According to r²SCAN+rVV10, CoCp2 adsorbed on α-cristobalite SiO2(101) with 4.9 single silanols per nm² (coverage 0.61 per nm², intact) (remark: this method missed its lab check) has an adsorption energy (negative if bound) of -0.72 eV. At the r²SCAN level, an O atom (bonded to 1 In, 2 Ga and 1 Zn; 2.76 Å from the defect) at an O vacancy holding one H (charge -1; as H on metal; the missing O was bonded to 1 In, 1 Ga and 2 Zn; nearest metals Zn at 1.7 Å, Ga at 2.0 Å, Zn at 2.3 Å, In at 2.5 Å and Zn at 3.2 Å) in a-InGaZnO4 at a low density of 4.75 g/cm³ (remark: such values missed their lab check; a learned potential made the glass; it may ionize in a larger cell; metals trap two of the electrons, and in HSE06 such forms are almost never as stable as charge +1; the sign means little, as η is near 1) shows an electric quadrupole coupling constant C_Q of the O-17 nucleus of -2.30 MHz and an EFG tensor asymmetry of 0.99.